Calculations on Ba2TaRuO6 in P4/mmm (uniaxial [100] strain of -1%) with PBEsol yield a magnetic moment per atom of 0.1 μB per atom.

Calculations on cubic thorium dioxide with r2SCAN yield an a of 5.602 Å, a crystallographic density Dx of 9.977 g/cc and a mean distance to the closest neighbouring atom of 2.426 Å. Experimentally, it has a = 5.595 Å (thorianite, fluorite type) and a density of 10 g/cm³ (face-centred cubic).